Computed values

- α-tungsten hexachloride, at 4.5 GPa: HSE06+D3 relative change in volume ΔV/V_0 -23.28 %
- Pb3ZrTi2O9 [P4/mmm], at 6 GPa: r²SCAN relative change in volume ΔV/V_0 -3.055 %
- La2Cr2CSi2 [I4/mmm], at 6 GPa: r²SCAN relative change in volume ΔV/V_0 -9.407 %
- Ge8SiC7 [P3m1], at 1.5 GPa: r2SCAN+rVV10 relative change in volume ΔV/V_0 -2.321 %
- Sn2CaS3 [P-3m1], at 1.5 GPa: HSE relative change in volume ΔV/V_0 -2.442 %
- IrCr5 [P4/mmm], at 8 GPa: GGA-PBEsol relative change in volume ΔV/V_0 -2.625 %
- FeCaSb2 [P4/nmm], at 3 GPa: GGA-PBEsol relative change in volume ΔV/V_0 -5.087 %
- ZnRu3Si2 [P4/mmm], at 6 GPa: r²SCAN relative change in volume ΔV/V_0 -2.330 %